Relaxed structures from a DFT study of Ag on Si's site at the 90° Shockley partial in Si (Fd-3m)

They can include metastable forms and reference structures, such as a clean host or a free molecule. Learned potentials proposed many of the starting structures, and made any amorphous part.

The defect in the dipole's cell (AgSi575, net moment 1 μB), relaxed in r2SCAN:
576
Lattice="18.8602 -18.9094 0.0129 21.0645 18.9094 -0.0214 0 0 15.3992" pbc="T T T"
Si 19.637 -16.148 0.013
Si 21.825 -15.345 0.016
Si 15.063 -13.004 0.012
Si 21.738 -12.987 0.012
Si 17.286 -12.206 0.014
Si 23.923 -12.156 0.012
Si 10.547 -9.869 0.016
Si 17.261 -9.84 0.012
Si 23.903 -9.813 0.01
Si 19.488 -9.052 0.012
Si 19.522 -6.692 0.013
Si 26.137 -6.689 0.005
Si 8.26 -5.883 0.008
Si 15.071 -5.898 0.006
Si 21.751 -5.9 0.011
Si 28.351 -5.924 0.028
Si 28.406 -3.579 0.048
Si 15.17 -3.531 0.006
Si 21.86 -3.542 0.013
Si 3.68 -2.755 0.015
Si 17.446 -2.758 0.008
Si 24.096 -2.749 0.008
Si 17.741 -0.408 0.016
Si 1.079 0.398 0.019
Si 19.981 0.397 0
Si 20.259 2.747 0.01
Si 26.99 2.721 0.003
Si 34 2.692 0.01
Si 7.338 2.793 0
Si 13.742 2.894 0.017
Si 22.509 3.545 0.012
Si 36.212 3.539 0
Si 15.952 3.602 0.008
Si 29.353 5.827 0.026
Si 16.016 5.937 0.007
Si 22.617 5.903 0.007
Si 31.601 6.636 0.001
Si 18.226 6.708 0.003
Si 24.861 6.68 0.012
Si 24.893 9.047 0.004
Si 18.25 9.054 0.001
Si 13.849 9.826 0.017
Si 20.457 9.849 -0.003
Si 27.129 9.826 0.011
Si 13.828 12.161 0.044
Si 20.424 12.204 -0.009
Si 27.104 12.203 -0.002
Si 22.632 12.996 -0.009
Si 22.537 15.355 -0.014
Si 30.616 -2.843 0.147
Si 3.345 -0.396 0.075
Si 7.627 0.43 0.07
Si 29.304 3.429 0.06
Si 13.346 0.612 0.264
Si 31.147 -0.627 0.814
Si 11.133 0.617 1.256
Si 33.368 -0.615 1.705
Si 11.721 -3.425 1.806
Si 10.576 2.869 1.76
Si 16.318 -16.149 1.934
Si 18.52 -15.346 1.939
Si 18.42 -12.989 1.936
Si 25.023 -12.957 1.922
Si 13.893 -12.259 1.937
Si 20.627 -12.197 1.935
Si 13.892 -9.865 1.929
Si 20.598 -9.841 1.934
Si 27.188 -9.817 1.908
Si 16.132 -9.064 1.939
Si 29.406 -9.096 1.926
Si 9.43 -9.042 1.942
Si 22.806 -9.04 1.936
Si 29.405 -6.777 1.935
Si 16.168 -6.687 1.942
Si 22.836 -6.69 1.936
Si 9.436 -6.637 1.929
Si 18.416 -5.908 1.94
Si 25.052 -5.907 1.93
Si 11.688 -5.824 1.869
Si 25.14 -3.555 1.937
Si 4.835 -3.533 1.944
Si 18.521 -3.544 1.944
Si 33.764 -2.91 1.932
Si 20.773 -2.751 1.936
Si 14.059 -2.702 1.91
Si 21.026 -0.398 1.934
Si 27.579 -0.425 1.934
Si 23.285 0.4 1.903
Si 37.689 0.398 1.883
Si 23.606 2.748 1.936
Si 4.072 2.763 1.931
Si 16.966 2.752 1.937
Si 32.724 3.377 1.931
Si 19.192 3.545 1.937
Si 25.894 3.511 1.947
Si 6.224 3.61 1.904
Si 12.71 3.73 1.922
Si 32.716 5.795 1.922
Si 19.297 5.9 1.93
Si 25.979 5.882 1.937
Si 12.733 6.038 1.929
Si 14.95 6.735 1.931
Si 21.52 6.698 1.93
Si 8.341 6.77 1.862
Si 28.265 9.032 1.938
Si 14.956 9.062 1.936
Si 21.556 9.058 1.925
Si 17.156 9.842 1.926
Si 23.78 9.848 1.926
Si 17.123 12.185 1.92
Si 23.757 12.213 1.92
Si 19.312 12.988 1.916
Si 25.98 13.01 1.923
Si 19.214 15.339 1.905
Si 21.398 16.144 1.907
Si 21.068 18.502 1.906
Si 31.6 -6.02 2.011
Si 27.355 -2.783 1.966
Si 7.058 -2.704 1.954
Si 14.528 -0.373 2.01
Si 4.475 0.416 1.996
Si 16.746 0.398 1.963
Si 30.37 2.646 2.039
Si 28.244 6.633 1.964
Si 31.588 -3.696 2.073
Si 6.789 -0.338 2.104
Si 29.765 0.35 2.378
Si 11.233 -0.341 3.464
Si 34.304 0.344 3.679
Si 9.465 3.684 3.695
Si 26.089 -9.069 3.84
Si 12.776 -9.032 3.846
Si 12.794 -6.632 3.825
Si 10.66 -2.648 3.754
Si 24.284 -0.402 3.85
Si 36.595 -0.417 3.779
Si 1.091 0.404 3.833
Si 26.501 0.372 3.827
Si 33.991 2.705 3.825
Si 13.683 2.783 3.829
Si 36.212 3.534 3.831
Si 9.448 6.009 3.764
Si 18.241 9.033 3.847
Si 24.907 9.069 3.85
Si 20.447 9.837 3.85
Si 20.417 12.193 3.841
Si 27.146 12.256 3.845
Si 22.623 12.987 3.842
Si 22.522 15.344 3.833
Si 18.12 16.143 3.832
Si 19.643 -16.146 3.864
Si 21.829 -15.342 3.867
Si 15.065 -13.01 3.856
Si 21.732 -12.991 3.861
Si 17.288 -12.212 3.86
Si 23.924 -12.193 3.857
Si 10.547 -9.871 3.863
Si 23.89 -9.85 3.857
Si 17.264 -9.848 3.859
Si 19.489 -9.06 3.859
Si 19.523 -6.7 3.859
Si 26.094 -6.742 3.853
Si 28.309 -6.04 3.854
Si 15.056 -5.871 3.865
Si 21.747 -5.904 3.86
Si 8.323 -5.802 3.863
Si 28.329 -3.733 3.866
Si 34.834 -3.624 3.876
Si 15.129 -3.494 3.872
Si 21.85 -3.549 3.859
Si 8.311 -3.386 3.853
Si 3.657 -2.765 3.859
Si 24.075 -2.757 3.859
Si 17.423 -2.744 3.871
Si 3.327 -0.405 3.862
Si 17.712 -0.394 3.93
Si 13.431 0.425 3.904
Si 19.977 0.399 3.888
Si 20.264 2.75 3.863
Si 26.978 2.703 3.895
Si 7.291 2.894 3.856
Si 15.902 3.548 3.858
Si 22.513 3.547 3.859
Si 29.352 5.828 3.918
Si 15.994 5.899 3.855
Si 22.623 5.91 3.854
Si 31.606 6.634 3.855
Si 18.209 6.684 3.853
Si 24.868 6.696 3.855
Si 11.642 6.771 3.852
Si 11.64 9.09 3.857
Si 13.861 9.805 3.869
Si 27.148 9.865 3.854
Si 13.852 12.126 3.894
Si 16.029 12.945 3.857
Si 30.466 -2.875 4.003
Si 29.316 3.431 3.984
Si 7.699 0.604 4.122
Si 29.887 -0.632 4.544
Si 9.903 0.608 5.124
Si 27.687 -0.617 5.566
Si 10.442 2.852 5.628
Si 11.712 -3.434 5.74
Si 33.445 -0.434 5.684
Si 37.711 0.398 5.702
Si 8.354 6.748 5.715
Si 21.109 18.511 5.74
Si 16.301 -16.154 5.782
Si 18.507 -15.355 5.789
Si 18.412 -12.997 5.789
Si 25.02 -12.944 5.796
Si 13.941 -12.206 5.782
Si 20.621 -12.207 5.788
Si 20.588 -9.851 5.787
Si 13.916 -9.831 5.77
Si 27.194 -9.828 5.76
Si 22.795 -9.059 5.782
Si 29.4 -9.067 5.792
Si 9.429 -9.046 5.789
Si 16.152 -9.047 5.782
Si 16.183 -6.68 5.78
Si 22.818 -6.713 5.786
Si 29.401 -6.746 5.798
Si 9.435 -6.645 5.785
Si 31.61 -6.019 5.821
Si 18.428 -5.905 5.784
Si 25.028 -5.943 5.779
Si 11.683 -5.832 5.764
Si 25.089 -3.609 5.786
Si 4.817 -3.549 5.778
Si 18.534 -3.547 5.785
Si 27.298 -2.902 5.774
Si 20.783 -2.75 5.787
Si 33.713 -2.801 5.767
Si 7.027 -2.707 5.77
Si 14.02 -2.696 5.821
Si 21.053 -0.4 5.8
Si 4.307 0.408 5.818
Si 23.285 0.408 5.789
Si 16.952 2.748 5.79
Si 4.074 2.773 5.781
Si 23.594 2.757 5.79
Si 19.186 3.538 5.786
Si 25.868 3.534 5.795
Si 32.861 3.508 5.782
Si 6.231 3.631 5.8
Si 12.655 3.583 5.756
Si 12.701 5.929 5.764
Si 19.294 5.897 5.781
Si 25.968 5.899 5.786
Si 32.785 5.881 5.773
Si 14.918 6.683 5.78
Si 21.521 6.69 5.781
Si 28.224 6.672 5.809
Si 14.945 9.018 5.786
Si 21.555 9.051 5.775
Si 28.256 9.056 5.786
Si 17.149 9.808 5.773
Si 23.779 9.839 5.776
Si 17.132 12.149 5.765
Si 23.75 12.203 5.768
Si 19.313 12.985 5.765
Si 25.972 12.996 5.769
Si 19.229 15.342 5.756
Si 21.413 16.148 5.761
Si 31.591 -3.699 5.858
Si 6.519 -0.373 5.881
Si 16.589 0.406 5.857
Si 30.638 2.679 5.879
Si 14.265 -0.334 5.952
Si 31.268 0.372 6.101
Si 9.81 -0.372 7.31
Si 10.408 -2.68 7.597
Si 26.748 0.337 7.563
Si 34.52 0.365 7.59
Si 9.461 3.677 7.588
Si 9.439 6 7.642
Si 19.636 -16.149 7.718
Si 21.824 -15.347 7.719
Si 15.071 -12.997 7.712
Si 21.736 -12.989 7.714
Si 17.292 -12.202 7.716
Si 23.921 -12.159 7.713
Si 10.55 -9.865 7.715
Si 17.264 -9.836 7.713
Si 23.899 -9.818 7.71
Si 12.786 -9.052 7.697
Si 19.49 -9.051 7.713
Si 26.107 -9.036 7.686
Si 12.817 -6.667 7.675
Si 19.523 -6.69 7.715
Si 26.131 -6.697 7.702
Si 8.26 -5.883 7.709
Si 15.073 -5.896 7.707
Si 21.752 -5.899 7.713
Si 28.344 -5.935 7.72
Si 28.393 -3.593 7.726
Si 34.828 -3.639 7.661
Si 8.185 -3.509 7.698
Si 15.172 -3.529 7.708
Si 21.858 -3.54 7.716
Si 3.681 -2.755 7.719
Si 17.448 -2.756 7.712
Si 24.091 -2.748 7.709
Si 17.746 -0.407 7.725
Si 24.438 -0.405 7.65
Si 36.728 -0.413 7.652
Si 1.075 0.397 7.733
Si 19.989 0.396 7.716
Si 20.261 2.747 7.715
Si 27.023 2.696 7.675
Si 34.018 2.701 7.707
Si 7.336 2.793 7.701
Si 13.741 2.894 7.719
Si 29.335 3.433 7.736
Si 22.51 3.543 7.718
Si 36.224 3.547 7.7
Si 15.951 3.603 7.711
Si 29.36 5.831 7.714
Si 16.015 5.938 7.71
Si 22.617 5.902 7.71
Si 31.608 6.643 7.696
Si 11.643 6.744 7.684
Si 18.225 6.708 7.706
Si 24.861 6.68 7.714
Si 24.892 9.047 7.706
Si 11.642 9.067 7.692
Si 18.25 9.053 7.704
Si 13.858 9.802 7.708
Si 20.456 9.85 7.699
Si 27.128 9.83 7.715
Si 13.846 12.127 7.723
Si 20.424 12.205 7.694
Si 27.103 12.206 7.7
Si 16.031 12.934 7.676
Si 22.632 12.998 7.695
Si 22.538 15.356 7.691
Si 18.118 16.133 7.674
Si 30.614 -2.883 7.809
Si 3.342 -0.396 7.782
Si 7.624 0.429 7.77
Si 13.346 0.612 7.966
Si 31.164 -0.634 8.234
Si 11.131 0.617 8.956
Si 33.326 -0.618 9.333
Si 11.72 -3.425 9.507
Si 10.575 2.869 9.461
Si 16.315 -16.15 9.641
Si 18.517 -15.346 9.643
Si 18.419 -12.989 9.639
Si 25.023 -12.955 9.624
Si 13.894 -12.257 9.635
Si 20.628 -12.196 9.637
Si 13.894 -9.864 9.629
Si 20.6 -9.84 9.635
Si 27.188 -9.814 9.609
Si 16.134 -9.062 9.64
Si 29.403 -9.085 9.629
Si 9.432 -9.044 9.642
Si 22.809 -9.037 9.637
Si 29.403 -6.761 9.637
Si 16.171 -6.686 9.643
Si 22.842 -6.687 9.637
Si 9.436 -6.638 9.63
Si 18.419 -5.906 9.642
Si 25.058 -5.9 9.628
Si 11.688 -5.825 9.569
Si 4.834 -3.533 9.647
Si 18.528 -3.542 9.648
Si 25.155 -3.549 9.633
Si 33.771 -2.902 9.598
Si 27.37 -2.772 9.648
Si 14.058 -2.702 9.611
Si 20.782 -2.749 9.642
Si 21.069 -0.399 9.636
Si 27.631 -0.423 9.584
Si 23.352 0.389 9.6
Si 37.682 0.397 9.62
Si 23.627 2.741 9.63
Si 4.073 2.764 9.633
Si 16.966 2.754 9.64
Si 32.728 3.381 9.619
Si 19.192 3.545 9.639
Si 25.919 3.491 9.628
Si 6.224 3.612 9.605
Si 12.709 3.731 9.623
Si 32.719 5.797 9.616
Si 19.297 5.9 9.632
Si 25.989 5.867 9.627
Si 12.733 6.039 9.631
Si 14.949 6.737 9.635
Si 21.521 6.698 9.632
Si 8.341 6.772 9.563
Si 28.268 9.026 9.636
Si 14.955 9.064 9.642
Si 21.556 9.058 9.627
Si 17.154 9.845 9.626
Si 23.78 9.848 9.627
Si 17.12 12.188 9.62
Si 23.756 12.213 9.622
Si 19.31 12.989 9.618
Si 25.98 13.01 9.626
Si 19.211 15.34 9.608
Si 21.395 16.145 9.613
Si 21.063 18.503 9.629
Si 31.616 -6.06 9.678
Si 31.622 -3.75 9.71
Si 7.058 -2.704 9.656
Si 14.528 -0.373 9.712
Si 4.475 0.416 9.7
Si 16.746 0.4 9.667
Si 30.392 2.622 9.703
Si 28.252 6.625 9.657
Si 6.789 -0.338 9.806
Si 29.844 0.3 9.835
Si 11.232 -0.341 11.164
Si 34.177 0.312 11.385
Si 9.466 3.687 11.396
Si 12.776 -9.035 11.546
Si 26.103 -9.043 11.54
Si 12.794 -6.634 11.525
Si 10.66 -2.649 11.454
Si 36.519 -0.423 11.488
Si 1.094 0.406 11.544
Si 33.962 2.687 11.526
Si 13.683 2.783 11.529
Si 36.191 3.521 11.533
Si 9.449 6.011 11.465
Si 24.875 6.685 11.547
Si 18.238 9.037 11.548
Si 24.911 9.061 11.546
Si 20.414 12.194 11.543
Si 27.148 12.251 11.545
Si 22.62 12.986 11.544
Si 22.518 15.343 11.537
Si 18.104 16.146 11.53
Si 19.644 -16.143 11.567
Si 21.831 -15.336 11.569
Si 15.054 -13.02 11.557
Si 21.737 -12.984 11.562
Si 17.281 -12.218 11.561
Si 23.93 -12.181 11.558
Si 10.548 -9.875 11.562
Si 17.262 -9.851 11.559
Si 23.902 -9.834 11.557
Si 19.489 -9.06 11.56
Si 19.529 -6.699 11.56
Si 26.121 -6.707 11.553
Si 28.334 -5.968 11.557
Si 15.056 -5.871 11.565
Si 21.756 -5.9 11.561
Si 8.323 -5.804 11.563
Si 28.402 -3.635 11.561
Si 34.816 -3.615 11.564
Si 15.13 -3.494 11.572
Si 21.869 -3.545 11.562
Si 8.311 -3.388 11.553
Si 30.589 -2.876 11.598
Si 3.654 -2.765 11.562
Si 24.103 -2.752 11.562
Si 17.424 -2.744 11.571
Si 3.328 -0.404 11.568
Si 17.724 -0.395 11.626
Si 24.368 -0.404 11.559
Si 13.429 0.425 11.603
Si 19.995 0.396 11.58
Si 26.626 0.362 11.552
Si 20.272 2.748 11.56
Si 27 2.703 11.588
Si 7.293 2.896 11.556
Si 22.523 3.541 11.552
Si 15.9 3.552 11.559
Si 29.361 5.806 11.607
Si 15.992 5.904 11.559
Si 22.629 5.905 11.551
Si 31.606 6.628 11.55
Si 18.208 6.687 11.554
Si 11.641 6.777 11.552
Si 11.638 9.097 11.557
Si 13.857 9.817 11.574
Si 20.446 9.838 11.55
Si 27.151 9.858 11.553
Si 13.842 12.141 11.599
Si 16.021 12.953 11.554
Si 29.329 3.399 11.658
Si 7.702 0.605 11.822
Ag 29.912 -0.546 12.156
Si 9.905 0.609 12.824
Si 10.443 2.853 13.328
Si 11.711 -3.435 13.439
Si 27.736 -0.504 13.442
Si 33.259 -0.479 13.398
Si 37.675 0.391 13.393
Si 8.356 6.755 13.414
Si 21.088 18.509 13.437
Si 16.29 -16.158 13.481
Si 18.5 -15.357 13.488
Si 18.411 -12.997 13.488
Si 25.023 -12.939 13.495
Si 13.924 -12.225 13.482
Si 20.621 -12.202 13.488
Si 13.908 -9.843 13.47
Si 20.594 -9.845 13.487
Si 27.196 -9.82 13.46
Si 9.429 -9.051 13.488
Si 16.145 -9.055 13.481
Si 29.4 -9.053 13.489
Si 22.804 -9.045 13.481
Si 16.18 -6.686 13.479
Si 22.837 -6.695 13.486
Si 29.398 -6.727 13.497
Si 9.434 -6.648 13.484
Si 31.6 -5.988 13.53
Si 18.427 -5.908 13.483
Si 25.053 -5.912 13.481
Si 11.682 -5.834 13.463
Si 4.819 -3.551 13.476
Si 25.146 -3.569 13.489
Si 18.537 -3.549 13.482
Si 20.789 -2.751 13.484
Si 27.369 -2.816 13.494
Si 33.71 -2.81 13.478
Si 7.027 -2.707 13.469
Si 14.019 -2.696 13.52
Si 21.07 -0.401 13.493
Si 4.316 0.41 13.517
Si 16.589 0.405 13.549
Si 23.311 0.404 13.479
Si 16.954 2.747 13.486
Si 4.078 2.775 13.48
Si 23.6 2.754 13.487
Si 19.189 3.538 13.48
Si 25.873 3.531 13.487
Si 32.828 3.472 13.487
Si 6.234 3.635 13.499
Si 12.656 3.585 13.455
Si 12.701 5.931 13.461
Si 19.295 5.897 13.478
Si 25.971 5.895 13.483
Si 32.762 5.858 13.475
Si 14.915 6.694 13.483
Si 21.523 6.689 13.476
Si 28.23 6.655 13.503
Si 14.938 9.033 13.494
Si 21.556 9.049 13.472
Si 28.259 9.043 13.484
Si 17.145 9.814 13.473
Si 23.781 9.835 13.472
Si 17.122 12.156 13.465
Si 23.752 12.2 13.465
Si 19.306 12.986 13.465
Si 25.973 12.994 13.467
Si 19.214 15.343 13.456
Si 21.401 16.148 13.461
Si 31.575 -3.655 13.556
Si 6.525 -0.373 13.58
Si 14.265 -0.335 13.648
Si 30.581 2.643 13.595
Si 31.07 0.331 14.073
Si 9.812 -0.372 15.009
Si 10.409 -2.681 15.296
Si 36.675 -0.419 15.334
Si 34.437 0.348 15.268
Si 26.683 0.375 15.346
Si 9.463 3.679 15.287
Si 9.44 6.002 15.34
Si 12.783 -9.056 15.397
Si 26.11 -9.03 15.386
Si 12.815 -6.669 15.374
Si 34.812 -3.641 15.381
Si 8.186 -3.509 15.396
Si 24.397 -0.402 15.384
Si 11.644 6.745 15.38
Si 11.642 9.069 15.386
Si 16.024 12.935 15.382
Si 18.104 16.133 15.378
